{"compound": "adsorbate-free Cu(111)", "system": "P atom (bonded to 3 C, and to Cu of the surface) of intact adsorbed PMe3, coverage = 1.14/nm2", "method": "r2SCAN+rVV10", "bond length P-C [Å]": 1.83, "bond length P-Cu (to the surface) [Å]": 2.23, "height above the adsorbate-free surface's top heavy atom [Å]": 2.4}